Task: estimate the r²SCAN result for RhYGe2 (Immm).
Answer: plasma frequency 3.2 eV, rms Fermi velocity √⟨v_F²⟩ 0.56 ×10⁶ m/s, ħω_ln 14 meV, ħω̄_2 16 meV, Eliashberg function moment 2∫ω α²F(ω) dω 88 meV² and phonon energy at which the cumulative electron-phonon coupling λ(ω) reaches half its total 13 meV

Q: What does r²SCAN give for PtRhSb2 (P-3m1)?
A: The ħω_p,a is 6.5 eV and the plasma frequency ωp along c is 5.9 eV.

Task: estimate the PBEsol+SOC result for Ta5Sb4 (I4/m).
Answer: plasma frequency 2.5 eV, rms Fermi velocity √⟨v_F²⟩ 0.34 ×10⁶ m/s, total density of states at EF (spin up + spin down) 0.41 per eV per atom, electron–phonon mass-enhancement parameter λ 0.28, transport e-ph coupling strength (λtr) 0.28 and phonon energy at which the cumulative transport electron-phonon coupling reaches half its total 13 meV

Q: What does r²SCAN give for SnLa (Cmcm)?
A: The ħω_p,a is 1.5 eV, the b-axis plasma energy is 2.4 eV and the plasma frequency ωp along c is 4.1 eV.

Q: What does r²SCAN give for TiGe (Cmcm)?
A: The plasma frequency is 2.8 eV, the rms Fermi velocity √⟨v_F²⟩ is 0.33 ×10⁶ m/s, the ħω_ln is 20 meV, the ħω̄_2 is 24 meV, the Eliashberg function moment 2∫ω α²F(ω) dω is 180 meV² and the phonon energy at which the cumulative electron-phonon coupling λ(ω) reaches half its total is 20 meV.

Task: estimate the r²SCAN result for Al4Ba (I4/mmm).
Answer: plasma frequency 3.9 eV, rms Fermi velocity √⟨v_F²⟩ 0.77 ×10⁶ m/s, ħω_ln 16 meV, ħω̄_2 22 meV, Eliashberg function moment 2∫ω α²F(ω) dω 160 meV² and phonon energy at which the cumulative electron-phonon coupling λ(ω) reaches half its total 15 meV

Task: estimate the r²SCAN result for ZnPdIrCa2 (Imm2).
Answer: plasma frequency 4.3 eV, rms Fermi velocity √⟨v_F²⟩ 0.64 ×10⁶ m/s, ħω_ln 12 meV, ħω̄_2 15 meV, Eliashberg function moment 2∫ω α²F(ω) dω 50 meV² and phonon energy at which the cumulative electron-phonon coupling λ(ω) reaches half its total 12 meV

Q: What does r²SCAN give for orthorhombic dinickel germanide?
A: The plasma frequency is 4.2 eV, the rms Fermi velocity √⟨v_F²⟩ is 0.37 ×10⁶ m/s, the total density of states at EF (spin up + spin down) is 0.57 per eV per atom, the electron–phonon mass-enhancement parameter λ is 0.33, the transport e-ph coupling strength (λtr) is 0.35 and the phonon energy at which the cumulative transport electron-phonon coupling reaches half its total is 15 meV.